{"formula": "Ta2NbSe2S4", "sg": "Cm", "case": "(001) surface", "xc": "DFT-r2SCAN", "E_ads(Cl) from r2SCAN [eV]": 0.76}